Computed values

r2SCAN+rVV10 gives wurtzite AlN co-doped with Ca (4.17% of cation sites) and Ge (4.17% of cation sites) (stress-free, single Al₄₄Ca₂Ge₂N₄₈ special quasirandom structure, collective polarization reversal through the hexagonal-BN-like intermediate) a V‡ per cation site of 20.09 Å3, a c/a at the transition state of 1.293 and a calculated band gap (at the transition state) of 3.04 eV.